Calculated properties

formula & case & theory & remark & result \\
\hline
reduced-density amorphous InGaZnO$_4$ (ρ = 5.53 g cm⁻³) & O atom (bonded to 2 Ga and 1 Zn; 2.76 Å from the defect) at interstitial H (charge -1; as a hydroxyl; nearest metals Ga at 2.3 Å, Ga at 2.4 Å, Ga at 3.0 Å, Ga at 3.0 Å and Ga at 3.1 Å) & LAK on r2SCAN geometries & such values missed their lab check; a learned potential made the glass; metals trap two of the electrons, and in HSE06 such forms are almost never as stable as charge +1; includes a lasting rearrangement of the glass & ¹⁷O NMR quadrupolar coupling parameter C_Q 5.05 MHz \\
V_O plus 2 N replacing 2 neighboring O, near the a-Al$_2$O$_3$/a-InGaZnO$_4$ heterointerface & 0.6 Å into the amorphous Al2O3 from interface 1 & DFT-HSE06 & one site in one model; a metastable level; includes a wider rearrangement of the stack; this method missed its lab check & ε(+3/+2) − E$_{VBM}$, a-InGaZnO$_4$ 1.21 eV; ε(+2/+1) − E$_{VBM}$, a-InGaZnO$_4$ 1.80 eV; ε(+1/0) − E$_{VBM}$, a-InGaZnO$_4$ 1.68 eV \\
Ta solute at the Σ5 (310)[001] STGB in bcc Mo & substituting for Mo, 1.27 solute atoms per nm² & r2SCAN + Landauer transport & this method missed its lab check on pure metals' clean boundaries; the solute hardly binds there; the solute's site lies off the boundary plane; may not be converged & increase in resistance-area product over the clean boundary 0.030 fΩ m²; resistance-area product 0.698 fΩ m²; average reflection probability R 46.1 %; Landauer G/A 0.6607 ×10¹⁵ S/m² \\
clean monoclinic HfO$_2$(-111) surface & surface O atom (bonded to H and 2 Hf; 0.1 Å above the adsorbate-free surface's top heavy atom) beside reacted HCl (split into Cl (on Hf) and H (on O)), coverage 0.76 per nm² & PBEsol ΔSCF on r2SCAN+rVV10 geometries & its lab check passed, but had no case like this; other products may be lower & O 1s BE (vs. E$_{vac}$ of the adsorbate-free surface, one-point calibration to experiment) 537.08 eV; O 1s binding energy shift relative to the substrate peak 1.43 eV \\